Relaxed structures from a DFT study of an Al vacancy near the interface of pseudomorphic Al0.25Ga0.75N on GaN(0001)

They can include metastable forms and reference structures, such as a clean host or a free molecule. Learned potentials proposed many of the starting structures, and made any amorphous part.

A periodic cell (Al19Ga140N160, charge +3), relaxed in r2SCAN:
319
Lattice="12.7344 0 0 0 11.0283 0 0 0 25.7721" pbc="T T T"
N 6.357 7.358 0.642
N 3.173 1.847 0.671
N 6.357 1.849 0.714
N 9.536 1.845 0.668
N 12.721 1.846 0.716
N 1.578 4.601 0.716
N 4.766 4.608 0.7
N 7.946 4.612 0.689
N 11.131 4.6 0.715
N 3.174 7.359 0.705
N 9.529 7.356 0.69
N 12.719 7.359 0.671
N 1.579 10.116 0.719
N 4.766 10.114 0.705
N 7.942 10.112 0.699
N 11.125 10.114 0.715
Ga 4.759 0.929 1.349
Ga 7.952 0.926 1.349
Ga 3.174 3.679 1.349
Ga 9.535 3.679 1.346
Ga 1.575 6.443 1.349
Ga 4.771 6.446 1.345
Ga 7.938 6.445 1.347
Ga 11.131 6.444 1.346
Ga 6.354 9.188 1.345
Ga 1.585 0.931 1.354
Ga 11.124 0.929 1.353
Ga 6.357 3.689 1.352
Ga 12.723 3.682 1.366
Ga 3.172 9.197 1.357
Ga 9.534 9.194 1.353
Ga 12.721 9.191 1.355
N 1.586 0.926 3.3
N 4.766 0.923 3.296
N 7.952 0.922 3.295
N 11.132 0.924 3.299
N 3.178 3.68 3.296
N 6.361 3.683 3.297
N 9.539 3.68 3.293
N 12.725 3.681 3.307
N 1.582 6.44 3.296
N 4.771 6.44 3.292
N 7.947 6.439 3.292
N 11.133 6.44 3.294
N 3.176 9.195 3.301
N 6.359 9.19 3.292
N 9.54 9.192 3.297
N 12.725 9.193 3.3
Ga 3.177 1.843 3.942
Ga 6.36 1.842 3.936
Ga 9.542 1.843 3.941
Ga 12.727 1.841 3.942
Ga 1.586 4.6 3.938
Ga 4.769 4.601 3.938
Ga 7.951 4.601 3.939
Ga 11.132 4.6 3.938
Ga 3.177 7.356 3.938
Ga 6.359 7.356 3.943
Ga 9.541 7.355 3.939
Ga 12.726 7.356 3.942
Ga 1.584 10.114 3.939
Ga 4.769 10.113 3.938
Ga 7.95 10.112 3.938
Ga 11.133 10.113 3.938
N 3.181 1.84 5.894
N 6.364 1.841 5.89
N 9.547 1.841 5.894
N 12.731 1.839 5.894
N 1.59 4.597 5.891
N 4.773 4.598 5.892
N 7.955 4.598 5.894
N 11.138 4.597 5.893
N 3.182 7.353 5.891
N 6.365 7.353 5.896
N 9.546 7.353 5.893
N 12.73 7.353 5.894
N 1.589 10.111 5.892
N 4.773 10.111 5.892
N 7.955 10.11 5.892
N 11.138 10.11 5.892
Ga 1.589 0.92 6.527
Ga 4.773 0.921 6.525
Ga 7.954 0.92 6.524
Ga 11.139 0.92 6.525
Ga 3.181 3.678 6.525
Ga 6.364 3.677 6.527
Ga 9.547 3.678 6.527
Ga 12.732 3.678 6.525
Ga 1.59 6.434 6.525
Ga 4.772 6.435 6.528
Ga 7.956 6.434 6.53
Ga 11.139 6.435 6.527
Ga 3.18 9.192 6.525
Ga 6.363 9.192 6.528
Ga 9.547 9.191 6.527
Ga 12.732 9.192 6.525
N 1.594 0.918 8.486
N 4.777 0.918 8.485
N 7.958 0.917 8.484
N 11.144 0.917 8.485
N 0.003 3.675 8.487
N 3.185 3.675 8.485
N 6.369 3.674 8.492
N 9.551 3.675 8.49
N 1.595 6.431 8.484
N 4.777 6.432 8.489
N 7.961 6.431 8.494
N 11.143 6.433 8.489
N 0.002 9.19 8.485
N 3.184 9.19 8.486
N 6.367 9.188 8.489
N 9.552 9.188 8.491
Ga 0.003 1.835 9.111
Ga 3.185 1.837 9.112
Ga 6.367 1.833 9.114
Ga 9.552 1.833 9.108
Ga 1.597 4.595 9.113
Ga 4.774 4.593 9.111
Ga 7.961 4.592 9.116
Ga 11.146 4.593 9.109
Ga 9.553 7.35 9.115
Ga 0.006 7.352 9.108
Ga 3.184 7.352 9.111
Ga 6.369 7.351 9.114
Ga 1.594 10.109 9.114
Ga 4.775 10.11 9.112
Ga 7.959 10.109 9.11
Ga 11.147 10.109 9.111
N 0.007 1.831 11.077
N 3.191 1.836 11.078
N 6.371 1.828 11.084
N 9.555 1.828 11.074
N 1.604 4.594 11.081
N 4.777 4.592 11.078
N 7.966 4.59 11.096
N 11.15 4.59 11.077
N 0.012 7.349 11.073
N 3.189 7.349 11.078
N 6.375 7.347 11.089
N 9.558 7.346 11.095
N 1.598 10.107 11.082
N 4.779 10.107 11.079
N 7.961 10.108 11.078
N 11.152 10.106 11.078
Ga 1.601 0.917 11.704
Ga 4.775 0.913 11.708
Ga 7.964 0.914 11.705
Ga 11.151 0.915 11.699
Ga 0.013 3.67 11.688
Ga 3.19 3.67 11.708
Ga 6.362 3.666 11.687
Ga 9.566 3.661 11.689
Ga 1.602 6.431 11.704
Ga 4.774 6.427 11.693
Ga 7.965 6.428 11.697
Ga 11.164 6.426 11.688
Ga 0.009 9.185 11.7
Ga 3.189 9.186 11.699
Ga 6.369 9.194 11.692
Ga 9.556 9.197 11.683
N 0.017 3.671 13.649
N 1.635 0.935 13.677
N 4.75 0.924 13.688
N 7.993 0.922 13.686
N 11.124 0.93 13.675
N 3.201 3.639 13.687
N 9.571 3.619 13.672
N 6.361 3.662 13.659
N 1.583 6.447 13.682
N 4.808 6.444 13.67
N 7.944 6.44 13.727
N 11.202 6.44 13.671
N 0.011 9.149 13.675
N 3.195 9.183 13.666
N 6.37 9.157 13.67
N 9.555 9.199 13.655
Ga 7.972 4.537 14.212
Al 6.347 7.363 14.208
Ga 9.608 7.367 14.21
Ga 0.014 1.833 14.272
Al 3.193 1.836 14.273
Ga 6.368 1.819 14.279
Al 9.561 1.813 14.263
Ga 1.606 4.59 14.278
Ga 4.779 4.601 14.289
Ga 11.165 4.58 14.264
Ga 3.197 7.348 14.29
Al 0.029 7.35 14.263
Ga 1.601 10.11 14.275
Ga 4.781 10.102 14.291
Ga 7.953 10.098 14.285
Ga 11.162 10.109 14.27
N 6.381 7.345 16.14
N 3.202 1.842 16.181
N 9.549 1.811 16.173
N 0.009 1.87 16.24
N 7.949 4.546 16.247
N 1.581 4.574 16.248
N 11.187 4.564 16.24
N 0.028 7.346 16.171
N 9.589 7.38 16.243
N 1.631 10.094 16.243
N 11.115 10.079 16.242
N 6.374 1.866 16.253
N 4.831 4.611 16.285
N 3.228 7.382 16.279
N 4.77 10.065 16.28
N 7.968 10.054 16.282
Ga 7.987 6.416 16.383
Ga 1.608 0.926 16.838
Ga 4.775 0.908 16.839
Ga 7.959 0.898 16.84
Ga 11.155 0.912 16.823
Ga 9.585 3.638 16.811
Al 0.024 3.667 16.832
Ga 3.202 3.677 16.846
Al 6.368 3.663 16.824
Ga 1.62 6.429 16.839
Ga 11.194 6.414 16.811
Ga 0.013 9.183 16.832
Al 3.18 9.194 16.845
Al 9.557 9.19 16.819
Ga 4.835 6.468 16.879
Ga 6.361 9.122 16.878
N 0.02 3.686 18.73
N 6.369 3.666 18.724
N 3.139 9.215 18.735
N 9.538 9.18 18.719
N 4.742 0.901 18.804
N 7.965 0.858 18.812
N 11.124 0.933 18.788
N 1.634 0.967 18.8
N 9.578 3.596 18.784
N 3.247 3.692 18.812
N 11.217 6.427 18.782
N 1.62 6.456 18.803
N 12.729 9.149 18.799
N 4.986 6.667 18.932
N 6.262 8.896 18.93
Ga 6.34 1.773 19.424
Al 9.559 1.756 19.408
Ga 0.014 1.858 19.412
Al 3.195 1.86 19.411
Ga 1.613 4.598 19.419
Ga 4.84 4.646 19.447
Ga 11.18 4.566 19.424
Al 0.073 7.356 19.408
Ga 3.187 7.429 19.448
Ga 7.935 10.012 19.445
Ga 1.575 10.142 19.418
Ga 4.697 10.078 19.448
Ga 11.173 10.139 19.415
Ga 7.967 4.225 19.506
N 6.242 7.423 19.459
Ga 9.877 7.52 19.502
N 6.27 7.409 21.015
N 9.531 1.841 21.284
N 3.171 1.859 21.291
N 7.912 4.584 21.34
N 9.533 7.397 21.338
N 12.71 7.358 21.285
N 6.353 1.889 21.361
N 12.718 1.885 21.36
N 1.548 4.588 21.364
N 4.803 4.601 21.369
N 11.165 4.577 21.361
N 3.14 7.421 21.378
N 1.594 10.109 21.365
N 4.695 10.118 21.377
N 7.965 10.086 21.366
N 11.084 10.093 21.355
Ga 4.721 6.459 21.937
Ga 7.899 6.467 21.866
Ga 6.314 9.224 21.938
Ga 1.584 0.94 21.987
Ga 4.739 0.948 21.997
Ga 7.948 0.933 21.988
Ga 11.129 0.931 21.988
Al -0.001 3.677 21.986
Ga 3.163 3.68 21.986
Al 6.33 3.678 22.001
Ga 9.571 3.66 22.004
Ga 1.558 6.442 21.994
Ga 11.159 6.419 22.005
Al 3.14 9.216 22.004
Al 9.529 9.22 21.999
Ga 12.717 9.192 21.989
N 7.883 6.476 23.821
N 7.977 0.943 23.922
N 11.091 0.947 23.925
N 1.613 0.953 23.929
N 4.728 0.951 23.931
N 3.173 3.65 23.925
N 9.533 3.646 23.925
N 6.354 3.685 23.862
N 12.719 3.686 23.865
N 1.537 6.462 23.93
N 4.802 6.475 23.876
N 11.155 6.46 23.926
N 6.344 9.146 23.875
N 3.159 9.205 23.874
N 9.534 9.197 23.86
N 12.714 9.159 23.927
Ga 4.764 4.611 24.535
Ga 7.935 4.614 24.523
Ga 3.166 7.371 24.539
Al 6.346 7.363 24.527
Ga 9.521 7.363 24.523
Ga 4.75 10.115 24.539
Ga 7.939 10.109 24.535
Ga 6.353 1.849 24.553
Al 9.534 1.841 24.557
Al 3.169 1.851 24.558
Ga 12.721 1.852 24.551
Ga 1.573 4.601 24.551
Ga 11.137 4.596 24.555
Al 12.718 7.365 24.56
Ga 1.574 10.123 24.555
Ga 11.124 10.116 24.552

A periodic cell (Al19Ga140N160, charge +2, net moment 1 μB), relaxed in r2SCAN:
319
Lattice="12.7344 0 0 0 11.0283 0 0 0 25.7721" pbc="T T T"
N 6.353 7.36 0.64
N 3.17 1.848 0.667
N 9.534 1.847 0.658
N 12.718 1.847 0.711
N 6.355 1.851 0.706
N 1.576 4.601 0.711
N 4.765 4.608 0.694
N 7.943 4.612 0.683
N 11.129 4.601 0.703
N 3.171 7.36 0.701
N 9.527 7.357 0.683
N 12.715 7.359 0.663
N 1.576 10.117 0.715
N 4.763 10.116 0.701
N 7.941 10.113 0.692
N 11.122 10.115 0.707
Ga 1.583 0.932 1.347
Ga 4.758 0.931 1.341
Ga 7.95 0.928 1.336
Ga 11.121 0.93 1.342
Ga 3.173 3.68 1.34
Ga 6.355 3.69 1.343
Ga 9.533 3.68 1.334
Ga 1.571 6.444 1.34
Ga 4.768 6.446 1.338
Ga 7.936 6.445 1.336
Ga 11.127 6.444 1.335
Ga 6.352 9.19 1.337
Ga 9.531 9.194 1.343
Ga 12.716 9.191 1.344
Ga 12.719 3.683 1.355
Ga 3.17 9.198 1.35
N 1.585 0.926 3.296
N 4.766 0.924 3.291
N 7.952 0.922 3.287
N 11.13 0.924 3.292
N 3.177 3.68 3.291
N 6.359 3.683 3.291
N 9.539 3.68 3.286
N 12.724 3.681 3.301
N 1.581 6.44 3.291
N 4.77 6.44 3.288
N 7.946 6.439 3.286
N 11.132 6.439 3.287
N 3.175 9.195 3.297
N 6.358 9.191 3.287
N 9.539 9.192 3.291
N 12.724 9.193 3.294
Ga 3.177 1.843 3.937
Ga 6.36 1.842 3.93
Ga 9.541 1.843 3.934
Ga 12.725 1.841 3.936
Ga 1.585 4.6 3.933
Ga 4.768 4.601 3.933
Ga 7.951 4.601 3.933
Ga 11.131 4.6 3.932
Ga 3.176 7.356 3.933
Ga 6.359 7.356 3.937
Ga 9.541 7.355 3.933
Ga 12.724 7.356 3.936
Ga 1.583 10.114 3.934
Ga 4.768 10.114 3.933
Ga 7.949 10.113 3.932
Ga 11.132 10.113 3.932
N 3.182 1.84 5.891
N 6.364 1.84 5.886
N 9.547 1.839 5.889
N 12.731 1.839 5.89
N 1.59 4.596 5.888
N 4.774 4.597 5.888
N 7.956 4.597 5.888
N 11.139 4.596 5.887
N 3.182 7.353 5.888
N 6.365 7.353 5.891
N 9.547 7.353 5.888
N 12.731 7.353 5.89
N 1.589 10.11 5.889
N 4.774 10.111 5.888
N 7.955 10.11 5.887
N 11.139 10.11 5.888
Ga 1.59 0.919 6.526
Ga 4.774 0.92 6.526
Ga 7.955 0.92 6.524
Ga 11.14 0.919 6.524
Ga 3.182 3.677 6.525
Ga 6.365 3.676 6.526
Ga 9.548 3.677 6.525
Ga 12.733 3.677 6.524
Ga 1.591 6.434 6.525
Ga 4.773 6.434 6.526
Ga 7.957 6.433 6.526
Ga 11.14 6.434 6.524
Ga 3.182 9.191 6.526
Ga 6.364 9.191 6.526
Ga 9.547 9.191 6.525
Ga 12.732 9.191 6.524
N 1.596 0.917 8.484
N 4.779 0.916 8.485
N 7.96 0.916 8.484
N 11.145 0.916 8.483
N 0.005 3.674 8.485
N 3.188 3.674 8.484
N 6.37 3.673 8.488
N 9.553 3.673 8.484
N 1.597 6.431 8.483
N 4.779 6.431 8.485
N 7.963 6.43 8.487
N 11.146 6.431 8.484
N 0.004 9.188 8.484
N 3.188 9.188 8.487
N 6.369 9.187 8.485
N 9.553 9.188 8.486
Ga 0.004 1.834 9.113
Ga 3.188 1.836 9.116
Ga 6.37 1.833 9.119
Ga 9.553 1.833 9.112
Ga 1.599 4.594 9.116
Ga 4.778 4.593 9.117
Ga 7.963 4.591 9.116
Ga 11.146 4.592 9.112
Ga 0.006 7.35 9.112
Ga 3.188 7.35 9.117
Ga 6.371 7.35 9.114
Ga 9.556 7.349 9.115
Ga 1.596 10.107 9.117
Ga 4.779 10.107 9.118
Ga 7.96 10.107 9.116
Ga 11.147 10.107 9.114
N 0.01 1.829 11.076
N 3.195 1.834 11.079
N 6.374 1.829 11.086
N 9.557 1.828 11.074
N 1.608 4.592 11.081
N 4.784 4.593 11.083
N 7.97 4.587 11.084
N 11.151 4.589 11.077
N 0.014 7.346 11.074
N 3.197 7.346 11.083
N 6.378 7.346 11.08
N 9.562 7.344 11.083
N 1.601 10.105 11.082
N 4.786 10.104 11.084
N 7.963 10.103 11.082
N 11.152 10.103 11.079
Ga 1.604 0.915 11.708
Ga 4.781 0.911 11.716
Ga 7.967 0.91 11.712
Ga 11.152 0.913 11.705
Ga 0.014 3.669 11.692
Ga 3.196 3.67 11.714
Ga 6.372 3.669 11.7
Ga 9.564 3.663 11.7
Ga 1.606 6.429 11.71
Ga 4.786 6.429 11.71
Ga 7.969 6.426 11.7
Ga 11.161 6.427 11.7
Ga 0.011 9.183 11.706
Ga 3.194 9.184 11.706
Ga 6.374 9.183 11.71
Ga 9.558 9.188 11.696
N 0.021 3.668 13.649
N 1.64 0.933 13.678
N 4.757 0.921 13.692
N 7.997 0.918 13.688
N 11.125 0.926 13.674
N 3.208 3.638 13.689
N 9.569 3.622 13.676
N 6.375 3.668 13.667
N 1.588 6.446 13.684
N 4.827 6.447 13.688
N 7.95 6.437 13.685
N 11.198 6.44 13.674
N 0.013 9.148 13.675
N 6.377 9.139 13.688
N 3.2 9.181 13.67
N 9.556 9.184 13.662
Ga 9.582 7.344 14.25
Ga 0.014 1.829 14.277
Al 3.199 1.833 14.279
Ga 6.377 1.825 14.288
Al 9.563 1.816 14.268
Ga 1.61 4.588 14.283
Ga 4.79 4.6 14.3
Ga 7.979 4.571 14.252
Ga 11.165 4.58 14.269
Al 0.027 7.347 14.267
Ga 3.208 7.346 14.299
Al 6.388 7.34 14.257
Ga 1.603 10.107 14.281
Ga 4.791 10.096 14.3
Ga 7.959 10.092 14.296
Ga 11.158 10.101 14.278
N 3.206 1.841 16.183
N 9.554 1.805 16.171
N 0.01 1.863 16.242
N 7.96 4.548 16.249
N 1.586 4.573 16.25
N 11.197 4.558 16.236
N 0.035 7.345 16.169
N 6.429 7.319 16.189
N 9.592 7.37 16.246
N 1.633 10.091 16.245
N 11.114 10.073 16.245
N 6.379 1.869 16.258
N 4.835 4.61 16.29
N 3.235 7.382 16.284
N 4.775 10.064 16.287
N 7.97 10.053 16.286
Ga 8.019 6.397 16.718
Ga 1.61 0.924 16.843
Ga 4.783 0.911 16.848
Ga 7.964 0.896 16.847
Ga 11.152 0.905 16.836
Ga 9.592 3.632 16.822
Al 0.028 3.663 16.834
Al 6.381 3.668 16.836
Ga 1.62 6.429 16.846
Ga 11.2 6.41 16.821
Ga 0.012 9.179 16.838
Al 9.558 9.177 16.83
Ga 3.209 3.678 16.851
Ga 4.847 6.47 16.887
Ga 6.367 9.113 16.886
Al 3.183 9.194 16.851
N 0.029 3.674 18.728
N 6.4 3.7 18.731
N 9.521 9.139 18.725
N 3.136 9.224 18.739
N 4.754 0.923 18.81
N 7.964 0.858 18.812
N 11.11 0.915 18.797
N 1.635 0.967 18.802
N 9.586 3.589 18.782
N 3.25 3.698 18.815
N 11.22 6.421 18.781
N 1.605 6.46 18.808
N 12.724 9.15 18.799
N 4.97 6.681 18.942
N 6.244 8.906 18.94
Ga 0.001 1.846 19.409
Ga 6.367 1.822 19.42
Al 9.546 1.778 19.407
Al 3.198 1.866 19.41
Ga 8.012 4.492 19.4
Ga 1.61 4.6 19.416
Ga 4.854 4.647 19.442
Ga 11.18 4.563 19.404
Ga 9.657 7.348 19.397
Al 0.033 7.356 19.407
Ga 3.169 7.435 19.449
Ga 7.94 10.012 19.439
Ga 1.563 10.142 19.417
Ga 4.693 10.099 19.449
Ga 11.136 10.096 19.411
N 6.202 7.45 19.473
N 6.252 7.42 21.015
N 9.528 1.84 21.286
N 3.168 1.863 21.292
N 7.911 4.597 21.315
N 9.518 7.391 21.313
N 12.706 7.361 21.288
N 6.353 1.893 21.36
N 12.714 1.884 21.36
N 1.545 4.589 21.364
N 4.801 4.605 21.366
N 11.163 4.578 21.351
N 3.131 7.425 21.381
N 1.589 10.112 21.366
N 4.688 10.125 21.38
N 7.96 10.086 21.363
N 11.079 10.091 21.355
Ga 4.715 6.462 21.931
Ga 7.904 6.462 21.865
Ga 6.31 9.229 21.931
Ga 1.579 0.943 21.98
Ga 7.947 0.933 21.977
Ga 11.121 0.928 21.976
Ga 4.742 0.957 21.988
Ga 3.164 3.684 21.979
Al 6.348 3.689 21.971
Ga 9.552 3.67 21.97
Al 12.724 3.679 21.976
Ga 1.547 6.444 21.988
Ga 11.136 6.429 21.971
Al 3.135 9.22 22
Al 9.526 9.2 21.97
Ga 12.708 9.192 21.98
N 6.354 3.688 23.846
N 7.875 6.479 23.827
N 9.529 9.194 23.845
N 7.974 0.944 23.917
N 11.088 0.947 23.92
N 1.61 0.955 23.927
N 4.725 0.955 23.928
N 9.527 3.648 23.908
N 3.17 3.652 23.922
N 12.716 3.686 23.859
N 1.533 6.463 23.928
N 4.797 6.478 23.874
N 11.149 6.462 23.91
N 6.339 9.148 23.873
N 3.155 9.208 23.873
N 12.711 9.16 23.924
Al 9.531 1.846 24.54
Al 3.166 1.853 24.55
Ga 6.353 1.855 24.538
Ga 12.716 1.853 24.54
Ga 1.569 4.602 24.541
Ga 4.766 4.611 24.522
Ga 7.934 4.616 24.509
Ga 11.129 4.6 24.534
Ga 3.161 7.372 24.531
Al 6.342 7.366 24.522
Ga 9.517 7.363 24.51
Al 12.71 7.364 24.546
Ga 1.568 10.124 24.547
Ga 4.748 10.119 24.531
Ga 7.939 10.109 24.52
Ga 11.117 10.115 24.537

A periodic cell (Al19Ga140N160, charge +2, net moment 1 μB), relaxed in r2SCAN:
319
Lattice="12.7344 0 0 0 11.0283 0 0 0 25.7721" pbc="T T T"
N 6.367 7.335 0.638
N 0 1.823 0.708
N 3.187 1.819 0.659
N 6.367 1.821 0.702
N 9.547 1.819 0.659
N 1.591 4.578 0.709
N 4.777 4.582 0.698
N 7.957 4.582 0.699
N 11.143 4.578 0.709
N 0 7.337 0.659
N 3.189 7.336 0.69
N 9.545 7.336 0.69
N 1.596 10.091 0.701
N 4.781 10.086 0.684
N 7.953 10.086 0.684
N 11.139 10.091 0.701
Ga 1.598 0.906 1.341
Ga 4.771 0.901 1.337
Ga 7.963 0.901 1.337
Ga 11.136 0.906 1.341
Ga 3.184 3.653 1.34
Ga 6.367 3.66 1.348
Ga 9.55 3.653 1.34
Ga 1.588 6.422 1.338
Ga 4.782 6.421 1.338
Ga 7.952 6.422 1.338
Ga 11.146 6.422 1.338
Ga 0 9.169 1.339
Ga 3.186 9.173 1.344
Ga 6.367 9.164 1.337
Ga 9.548 9.173 1.344
Ga 0 3.66 1.356
N 1.594 0.911 3.291
N 4.774 0.908 3.287
N 7.96 0.908 3.287
N 11.14 0.911 3.291
N 0 3.668 3.301
N 3.185 3.665 3.289
N 6.367 3.666 3.293
N 9.549 3.665 3.289
N 1.591 6.427 3.288
N 4.778 6.426 3.286
N 7.955 6.426 3.286
N 11.142 6.427 3.288
N 0 9.18 3.289
N 3.185 9.181 3.29
N 6.367 9.177 3.285
N 9.549 9.181 3.29
Ga 0 1.829 3.935
Ga 3.184 1.829 3.936
Ga 6.367 1.827 3.931
Ga 9.55 1.829 3.936
Ga 1.593 4.588 3.934
Ga 4.775 4.587 3.933
Ga 7.959 4.587 3.933
Ga 11.141 4.588 3.934
Ga 0 7.344 3.936
Ga 3.184 7.343 3.933
Ga 6.367 7.343 3.938
Ga 9.55 7.343 3.933
Ga 1.592 10.101 3.932
Ga 4.776 10.1 3.933
Ga 7.958 10.1 3.934
Ga 11.142 10.101 3.933
N 0 1.836 5.889
N 3.184 1.837 5.889
N 6.367 1.837 5.886
N 9.55 1.837 5.889
N 1.592 4.595 5.888
N 4.775 4.595 5.887
N 7.959 4.595 5.887
N 11.142 4.595 5.888
N 0 7.35 5.889
N 3.184 7.35 5.887
N 6.367 7.351 5.89
N 9.55 7.35 5.887
N 1.592 10.107 5.887
N 4.776 10.107 5.887
N 7.958 10.107 5.887
N 11.142 10.107 5.887
Ga 1.592 0.917 6.526
Ga 4.776 0.918 6.526
Ga 7.958 0.918 6.526
Ga 11.142 0.917 6.526
Ga 0 3.676 6.526
Ga 3.184 3.676 6.526
Ga 6.367 3.676 6.526
Ga 9.55 3.676 6.526
Ga 1.592 6.433 6.527
Ga 4.775 6.432 6.527
Ga 7.959 6.432 6.527
Ga 11.142 6.433 6.527
Ga 0 9.189 6.527
Ga 3.183 9.189 6.527
Ga 6.367 9.19 6.527
Ga 9.551 9.189 6.527
N 1.592 0.924 8.484
N 4.775 0.926 8.484
N 7.958 0.926 8.484
N 11.142 0.924 8.484
N -0.001 3.683 8.487
N 3.184 3.684 8.485
N 6.367 3.684 8.487
N 9.55 3.684 8.485
N 1.592 6.44 8.486
N 4.775 6.44 8.485
N 7.959 6.44 8.485
N 11.142 6.44 8.486
N -0.001 9.196 8.485
N 3.183 9.195 8.487
N 6.367 9.197 8.485
N 9.55 9.195 8.487
Ga 0 1.843 9.116
Ga 3.183 1.846 9.114
Ga 6.367 1.845 9.117
Ga 9.551 1.846 9.114
Ga 1.593 4.604 9.119
Ga 4.774 4.604 9.119
Ga 7.959 4.604 9.119
Ga 11.141 4.604 9.119
Ga 0 7.358 9.119
Ga 3.184 7.357 9.12
Ga 6.367 7.359 9.116
Ga 9.55 7.357 9.121
Ga 1.591 10.116 9.119
Ga 4.775 10.117 9.116
Ga 7.959 10.117 9.116
Ga 11.143 10.116 9.119
N 0 1.848 11.079
N 3.182 1.855 11.075
N 6.367 1.853 11.081
N 9.551 1.855 11.075
N 1.594 4.612 11.084
N 4.774 4.614 11.085
N 7.959 4.614 11.085
N 11.139 4.612 11.084
N 0 7.363 11.081
N 3.185 7.362 11.087
N 6.367 7.367 11.079
N 9.548 7.362 11.087
N 1.59 10.121 11.083
N 4.775 10.125 11.08
N 7.959 10.125 11.08
N 11.143 10.121 11.083
Ga 1.593 0.933 11.708
Ga 4.772 0.936 11.705
Ga 7.962 0.936 11.705
Ga 11.141 0.933 11.708
Ga -0.001 3.69 11.698
Ga 3.184 3.691 11.711
Ga 6.367 3.694 11.703
Ga 9.549 3.691 11.711
Ga 1.591 6.449 11.717
Ga 11.142 6.449 11.717
Ga 4.779 6.451 11.717
Ga 7.954 6.451 11.717
Ga -0.001 9.201 11.713
Ga 3.183 9.202 11.704
Ga 6.367 9.207 11.703
Ga 9.55 9.202 11.704
N 1.623 0.954 13.677
N 4.742 0.959 13.675
N 7.99 0.96 13.675
N 11.11 0.954 13.677
N -0.001 3.695 13.655
N 3.189 3.668 13.685
N 6.366 3.704 13.666
N 9.544 3.668 13.685
N 1.566 6.473 13.694
N 4.817 6.479 13.698
N 7.916 6.479 13.699
N 11.167 6.473 13.694
N -0.001 9.171 13.685
N 3.187 9.203 13.669
N 6.366 9.186 13.674
N 9.546 9.203 13.669
Ga -0.001 1.855 14.279
Al 3.181 1.862 14.266
Ga 6.367 1.86 14.271
Al 9.552 1.862 14.266
Ga 1.59 4.613 14.285
Ga 4.777 4.624 14.293
Ga 7.956 4.623 14.293
Ga 11.143 4.613 14.286
Al -0.001 7.37 14.283
Ga 3.192 7.366 14.299
Al 6.367 7.403 14.277
Ga 9.541 7.366 14.299
Ga 1.591 10.127 14.283
Ga 4.778 10.135 14.275
Ga 7.955 10.136 14.275
Ga 11.142 10.127 14.283
N -0.001 1.889 16.244
N 3.18 1.872 16.166
N 6.367 1.904 16.233
N 9.554 1.872 16.167
N 0 7.363 16.189
N 6.367 7.457 16.212
N 4.744 10.131 16.25
N 7.989 10.131 16.25
N 1.56 4.598 16.252
N 4.816 4.627 16.284
N 7.917 4.627 16.284
N 11.173 4.598 16.253
N 3.22 7.391 16.297
N 9.514 7.391 16.297
N 1.629 10.102 16.252
N 11.104 10.101 16.253
Ga 1.597 0.94 16.833
Ga 11.136 0.94 16.834
Ga 4.763 0.968 16.824
Ga 7.97 0.968 16.825
Al -0.001 3.691 16.84
Ga 3.18 3.698 16.839
Al 6.367 3.69 16.84
Ga 9.553 3.698 16.839
Ga 1.595 6.449 16.85
Ga 11.138 6.449 16.85
Ga -0.001 9.2 16.842
Al 3.194 9.21 16.834
Al 9.539 9.21 16.834
Ga 4.848 6.482 16.854
Ga 7.885 6.482 16.854
Ga 6.367 9.29 16.909
N 6.367 3.645 18.732
N -0.001 3.692 18.737
N 3.249 9.195 18.729
N 9.484 9.194 18.729
N 1.627 0.943 18.794
N 11.106 0.943 18.794
N 4.739 0.964 18.783
N 7.995 0.964 18.783
N 3.193 3.66 18.804
N 9.54 3.661 18.804
N 1.615 6.47 18.817
N 11.119 6.47 18.817
N 0 9.157 18.803
N 5.118 6.471 18.953
N 7.616 6.471 18.953
Ga 4.863 10.127 19.327
Ga 7.87 10.127 19.327
Ga -0.001 1.847 19.404
Al 3.177 1.837 19.402
Ga 6.367 1.821 19.402
Al 9.556 1.837 19.402
Ga 4.808 4.501 19.445
Ga 7.925 4.501 19.445
Ga 1.588 4.598 19.418
Ga 11.146 4.598 19.418
Al 0 7.36 19.405
Ga 3.223 7.41 19.446
Ga 9.511 7.41 19.446
Ga 1.609 10.115 19.401
Ga 11.124 10.115 19.401
N 6.367 6.906 19.558
N 6.367 7.159 20.967
N 3.184 1.808 21.285
N 9.55 1.809 21.285
N 0 7.334 21.287
N 4.76 10.049 21.292
N 7.974 10.05 21.292
N 1.631 10.068 21.349
N 11.102 10.068 21.35
N 6.367 1.843 21.352
N 0 1.858 21.358
N 4.807 4.515 21.372
N 7.927 4.515 21.371
N 1.56 4.557 21.366
N 11.174 4.558 21.366
N 3.194 7.366 21.364
N 9.541 7.366 21.365
Ga 4.74 6.36 21.939
Ga 7.994 6.359 21.939
Ga 6.367 9.192 21.895
Ga 1.593 0.901 21.971
Ga 4.769 0.899 21.958
Ga 7.966 0.899 21.958
Ga 11.14 0.901 21.971
Ga 3.163 3.626 21.986
Al 6.367 3.625 21.997
Ga 9.571 3.626 21.986
Al 0 3.654 21.976
Ga 1.573 6.413 21.977
Ga 11.161 6.413 21.977
Ga 0 9.167 21.967
Al 3.188 9.175 21.956
Al 9.546 9.175 21.956
N 6.367 9.094 23.837
N 3.187 9.171 23.837
N 9.547 9.171 23.837
N 1.626 0.919 23.917
N 4.742 0.905 23.904
N 7.992 0.905 23.904
N 11.108 0.918 23.917
N 3.184 3.612 23.925
N 6.367 3.643 23.867
N 9.55 3.612 23.925
N 0 3.657 23.86
N 1.56 6.435 23.918
N 4.824 6.431 23.87
N 7.91 6.43 23.87
N 11.175 6.435 23.919
N 0 9.132 23.913
Ga 0 1.823 24.537
Al 3.184 1.81 24.542
Ga 6.367 1.807 24.535
Al 9.55 1.81 24.542
Ga 1.586 4.572 24.54
Ga 4.78 4.564 24.532
Ga 7.954 4.564 24.532
Ga 11.149 4.572 24.54
Al 0 7.336 24.542
Ga 3.186 7.34 24.519
Al 6.367 7.322 24.523
Ga 9.548 7.34 24.519
Ga 1.595 10.088 24.53
Ga 4.772 10.075 24.514
Ga 7.962 10.075 24.514
Ga 11.139 10.088 24.53
